Computed values

Compound & Space group & System & Method & Remark & Result \\
\hline
Mg₆SeS₅ & C2/m & Cl(S) center, 4g site at (0, 0.33, 0), under growth conditions most favorable to the defect & r²SCAN with HSE06 band edges & - & formation energy (charge +1, Fermi level at VBM) -2.35 eV; formation energy (charge 0, Fermi level at VBM) 1.17 eV \\
TeSe3O & P1 & Se vacancy, site 1a at 0.12 0.56 0.36, in the growth that favours it most & r²SCAN+rVV10 with HSE06 band edges & further charges may be stable; From another starting structure this defect rearranged the whole cell, so a lower form exists, its energies are upper limits, and its levels may be wrong & formation energy (charge +2, Fermi level at VBM) -0.06 eV; formation energy (charge +1, Fermi level at VBM) 0.29 eV; formation energy (charge 0, Fermi level at VBM) 0.39 eV; formation energy (charge -2, Fermi level at VBM) 2.35 eV \\
silver hexaselenohypodiphosphate & P2₁2₁2₁ & I(Se) center, at (0.21, 0.88, 0.74) on Wyckoff site 4a, growth optimized to form this defect & r²SCAN with HSE06 band edges & - & formation energy (charge +1, Fermi level at VBM) 1.00 eV; formation energy (charge 0, Fermi level at VBM) 1.75 eV; formation energy (charge -1, Fermi level at VBM) 2.75 eV \\
Ba2LaBiO6 & C2/m & Zr on La's site, in the growth that favours it most & r²SCAN with HSE06 band edges & - & formation energy (charge +2, Fermi level at VBM) -1.65 eV; formation energy (charge +1, Fermi level at VBM) -1.69 eV \\
alpha-quartz silica & P3₂21 & H(O) center, under the most favorable growth conditions for the defect & r²SCAN with HSE06 band edges & - & formation energy (charge +1, Fermi level at VBM) -1.62 eV; formation energy (charge 0, Fermi level at VBM) 3.36 eV; formation energy (charge -1, Fermi level at VBM) 8.64 eV \\
cadmium sulfide & P6₃mc & V(S) center, growth environment in which the defect forms most readily, lattice site 2b (1/3, 2/3, 0.29) & r²SCAN+rVV10 with HSE06 band edges & - & formation energy (charge +2, Fermi level at VBM) -0.93 eV \\
CaTe₂O₅ & P2₁/c & Caᵢ center, under the most favorable growth conditions for the defect & r²SCAN with HSE06 band edges & - & formation energy (charge +2, Fermi level at VBM) -1.78 eV; formation energy (charge 0, Fermi level at VBM) 5.24 eV \\
PbAs2O6 & P-31m & N on O's site, in the growth that favours it most & r²SCAN with HSE06 band edges & - & formation energy (charge +1, Fermi level at VBM) 3.63 eV; formation energy (charge 0, Fermi level at VBM) 3.91 eV; formation energy (charge -1, Fermi level at VBM) 5.06 eV \\
ordered Mg₀.₇₅Hg₀.₂₅S & P4̄3m & Al(Mg) center, under the most favorable growth conditions for the defect & r²SCAN with HSE06 band edges & - & formation energy (charge +1, Fermi level at VBM) -1.80 eV; formation energy (charge 0, Fermi level at VBM) 1.14 eV; formation energy (charge -1, Fermi level at VBM) 4.41 eV \\
MgCuP & Pnma & interstitial Cu, in the growth that favours it most & r²SCAN with HSE06 band edges & - & formation energy (charge +1, Fermi level at VBM) 1.82 eV; formation energy (charge 0, Fermi level at VBM) 2.30 eV \\
ordered Hg₀.₇₅Cd₀.₂₅S & I4̄2m & La(Hg) center, 4d (0, 0.5, 0.25), growth limit minimizing the defect's ΔHf & r²SCAN+rVV10 with HSE06 band edges & - & formation energy (charge +1, Fermi level at VBM) 0.28 eV; formation energy (charge 0, Fermi level at VBM) 1.09 eV \\
AgSrSF & P4/nmm & O(F) center, under the most favorable growth conditions for the defect & r²SCAN with HSE06 band edges & further charges may be stable; The perfect crystal gains by a distortion that a defect or a carrier set off in another calculation, so it is probably unstable at 0 K, and these numbers are for the undistorted form & formation energy (charge 0, Fermi level at VBM) 1.93 eV; formation energy (charge -1, Fermi level at VBM) 2.22 eV \\
Mg₈B₅N₁₀I & Imma & Si(B) center, Wyck. 8h, x/a = 0, y/b = 0.04, z/c = 0.65, allowed chemical potentials that minimize the defect's E_f & r²SCAN with HSE06 band edges & - & formation energy (charge +1, Fermi level at VBM) 0.83 eV; formation energy (charge 0, Fermi level at VBM) 3.09 eV; formation energy (charge -1, Fermi level at VBM) 6.23 eV \\
SnZnAg₂Te₄ & I4̄ & Zn(Ag) center, at (0, 0, 0) on Wyckoff site 2a, growth optimized to form this defect & r²SCAN+rVV10 with HSE06 band edges & - & formation energy (charge +1, Fermi level at VBM) 0.04 eV; formation energy (charge 0, Fermi level at VBM) 0.91 eV \\
SrBiO2Br & Cmcm & Pb on Bi's site, in the growth that favours it most & r²SCAN with HSE06 band edges & - & formation energy (charge +1, Fermi level at VBM) 0.07 eV; formation energy (charge 0, Fermi level at VBM) 0.40 eV; formation energy (charge -1, Fermi level at VBM) 1.82 eV \\
trigonal potassium hexafluorogermanate & - & Ba(K) center, under the most favorable growth conditions for the defect & r²SCAN with HSE06 band edges & - & formation energy (charge +1, Fermi level at VBM) -5.29 eV; formation energy (charge -1, Fermi level at VBM) 8.89 eV \\